crystal & space group & system & method & result \\
\hline
hexagonal Ge$_{6}$HoMn$_{6}$ & P6/mmm, no. 191 & - & r²SCAN & orbital-resolved DOS at E$_{F}$ for Ho 5d (eV⁻¹ per Ho atom) 0.24; orbital-resolved DOS at E$_{F}$ for Mn 3d (eV⁻¹ per Mn atom) 0.37; orbital-resolved DOS at E$_{F}$ for Ge 4s (eV⁻¹ per Ge atom) 0.007; orbital-resolved DOS at E$_{F}$ for Ge 4p (eV⁻¹ per Ge atom) 0.096 \\
tetragonal HgLiPPd$_{4}$ & P4/mmm, no. 123 & - & r²SCAN & per-atom electron population of the occupied Pd(4d) states 9.3; centre of gravity of the occupied Pd 4d states with respect to the Fermi energy -3.14 eV; per-atom electron population of the occupied Hg(5d) states 9.9; centre of gravity of the occupied Hg 5d states with respect to the Fermi energy -7.60 eV; per-atom electron population of the occupied P(3p) states 3.5; centre of gravity of the occupied P 3p states with respect to the Fermi energy -5.43 eV \\
tetragonal CuSi$_{2}$Zr & P4/nmm, no. 129 & - & r²SCAN & ⟨ε$_{2}$^inter⟩ (800–2500 nm) 23 \\
tetragonal GaLiSe$_{4}$Sn & I-4, no. 82 & - & r2SCAN+rVV10 & electron band mass 0.32 m_0 \\
monoclinic CoFe$_{4}$Rh & C2/m, no. 12 & - & r²SCAN & ΔH$_{f}$ -0.17 eV/atom \\
monoclinic C$_{8}$H$_{18}$Cl$_{4}$N$_{2}$O$_{4}$Pt & P2$_{1}$/c, no. 14 & - & r2SCAN + SOC & spin-splitting energy ΔE (VB) 0.00 meV; valence-band spin-splitting coefficient α 0.00 eV Å; magnitude of the conduction-band spin splitting 0.00 meV; conduction-band spin-splitting constant α 0.00 eV Å \\
tetragonal strontium hafnate & - & - & r2SCAN shifted to the HSE06 gap & refractive index at 589 nm (E ⊥ c) 1.98; index of refraction for c-polarized light (589 nm) 2.00 \\
tetragonal MnRu$_{4}$Ti$_{5}$ & P4/mmm, no. 123 & - & r²SCAN & bare Drude plasma energy 4.25 eV; minimum principal-axis bare plasma energy ħω_p,min 3.57 eV; energy of the lowest-lying plasmon 10.81 eV; fraction of incident sunlight absorbed by an opaque specimen 43 %; luminous transmittance of a 10 nm thick film 12 %; hyperbolic window width 0.00 eV \\
tetragonal Ni$_{5}$PSn & P4/mmm, no. 123 & - & r²SCAN & calculated band gap E$_{g}$ 0.00 eV \\
monoclinic Ga$_{4}$Pt$_{2}$Ti$_{3}$ & C2/m, no. 12 & - & r²SCAN & N(E$_{F}$) including spin-orbit coupling 0.36 per eV per atom \\
monoclinic AgF$_{6}$NiZn & C2/c, no. 15 & - & HSE & largest absolute integrated magnetization in any Ni atomic sphere 1.73 μ_B; largest absolute integrated magnetization in any Ag atomic sphere 0.64 μ_B \\
monoclinic BiK$_{5}$O$_{5}$ & C2, no. 5 & - & r²SCAN & V$_{zz}$(Bi) 10.8 ×10²¹ V/m²; quadrupole asymmetry parameter for bismuth 0.74; absolute value of the nuclear quadrupole coupling constant of bismuth 110 MHz; highest zero-field quadrupole resonance frequency of the Bi nuclei 17.5 MHz \\
RbTh2(PO4)3 & C2/c & - & r²SCAN & m*$_{DOS}$ (electrons) 20 m_0; effective density of states in the conduction band at room temperature 2.3e+21 per cm³; energy separation to the next conduction band 0.00 eV; hole mass 4.3 m_0; hole DOS effective mass 5.6 m_0; effective density of states for holes at room temperature 3.3e+20 per cm³ \\
Eu2PtSi3 & P6/mmm & 151Eu Mössbauer spectrum & r²SCAN & average isomer shift relative to EuF$_{3}$ -7.8 mm/s \\
WPt5Cu2 & I4/mmm & - & r²SCAN & real part of the dielectric function at 633 nm -4.8; imaginary dielectric function ε$_{2}$(633 nm) 35 \\
güggenite (Cu$_{2}$MgO$_{3}$) & - & - & r²SCAN & mean net atomic charge of Cu from Bader analysis 1.11 e; mean net atomic charge of Mg from Bader analysis 1.76 e; mean net atomic charge of O from Bader analysis -1.33 e \\